Q: What does rev-vdW-DF2 give for an ordered monolayer of the amine C4H11N (R-NH2 → RNH2*, R = butyl) on bare Ru(0001) (4.54 molecules per nm², 2 per cell) (remark: this kind of calculation missed its lab check; such tilts were far too large)?
A: The average tilt of the tails away from the perpendicular to the surface is 15 °.

Q: What does rev-vdW-DF2 give for an ordered monolayer of the carboxylic acid C19H38O2 (R-COOH → RCOO* + H*, R = octadecyl, H* on a surface anion) on bare monoclinic HfO2(001) (2.53 molecules per nm², 2 per cell) (remark: this kind of calculation missed its lab check; such tilts were far too large; includes a rearrangement of the surface)?
A: The average tilt of the tails away from the perpendicular to the surface is 63.5 °.

Task: estimate the rev-vdW-DF2 result for an ordered monolayer of the phosphonic acid C4H11O3P (R-PO(OH)2 → RPO3H* + ½ H2, R = butyl) on clean TiN(100) surface (packing density 4.48 molecules/nm², 2 per supercell) (remark: this kind of calculation missed its lab check; such tilts were far too large).
Answer: average tilt of the tails away from the perpendicular to the surface 37 °

Task: estimate the rev-vdW-DF2 result for an ordered monolayer of the silanetriol C11H26O3Si (O-H* + R-Si(OH)3 → O-Si(OH)2R* + H2O, R = undecyl) on α-quartz SiO2(0001) with 9.7 geminal silanols per nm² (3.25 molecules per nm², 2 per cell) (remark: this kind of calculation missed its lab check; such tilts were far too large; the silanes aren't cross-linked; includes a rearrangement of the surface).
Answer: average tilt of the tails away from the perpendicular to the surface 54 °